Simulation summary

Within DFT (PBEsol), ordered Hf0.5Ti0.5Al3 (space group P-6m2, hexagonal) is found to have a density of states within about 0.2 eV of the Fermi energy of 0.572 states/eV per atom, a Voigt–Reuss–Hill shear modulus of 65.12 GPa, a Hill-averaged Young's modulus of 162.8 GPa, a stiffness matrix element C11 of 202.7 GPa, a stiffness matrix element C12 of 65.31 GPa and a stiffness matrix element C13 of 69.74 GPa.
HfZr3Cl8 (space group R3m) was studied in r2SCAN+D3(BJ), where its theoretical band-gap energy equals 1.03 eV.
Within HSE06 hybrid DFT, VLiNaKS4 (space group I-4, tetragonal) (cell parameters taken from KNaLiVSe4) is found to have a theoretical smallest direct gap of 2.390 eV.
PbSi7C2Ge6 (space group Imm2) was studied in SG4, where its density of states within about 0.4 eV of the Fermi energy equals 0.256 states/eV per atom.
Within OFR2, ZrRaO3 (space group Pm-3m, cubic) is found to have an enthalpy of formation of -3.37 eV atom⁻¹.
Within r2SCANh, Ag2CaTe2 (space group P-3m1, trigonal) is found to have a theoretical smallest direct gap of 1.990 eV.
When P (black phosphorus) is measured, the band gap is 0.3 eV (multilayer). Within r2SCAN meta-GGA, P (phosphorus) (space group P2/m, monoclinic) (remark: doubtful: the gap is so narrow that the bands may be crossed or inverted) is found to have a theoretical band-gap energy of 0.08 eV.
CdI2-type silicon disulfide was studied in SevenNet-0+D3(BJ) (machine-learned potential), where its lowest optical phonon frequency at Γ (imaginary shown as negative) equals 169.5 cm^-1.